Calculated properties

With PBEsol, we obtain for the V_Mg⁰ defect in Mg₆GaO₈ (space group Fm3̄m, cubic) (30-atom cell, from the pure elements) an E_form of 8.91 eV.

Calculations on the Bi_Sb defect (4-fold site) in La₂Pd₄AuSb₃ (space group C222, orthorhombic) (1 in 9) with HISS yield a density of states N(E) averaged over approximately E_F ± 0.4 eV of 0.289 states/eV per atom.